bilayer of SnSSe (Se-Sn-S from the bottom) on SnSSe (S-Sn-Se from the bottom) in AbC AcB stacking, sites labeled bottom to top, uppercase for anions and lowercase for cations / rev-vdW-DF2 with spin-orbit coupling (remark: not checked against measurements) / mean electrostatic potential at the upper layer's atoms minus the lower's: 15.3 mV
orthorhombic ordered Mg0.5Zn0.5O (space group Pmc21), Sn substituting for Zn (Sn_{Zn}), alloy with ordered site occupancies / r²SCAN with HSE06 band edges (remark: an unsure finite-size correction; such peaks were too low in GaN) / emission peak if radiative (hole capture at charge +1): 1.92 eV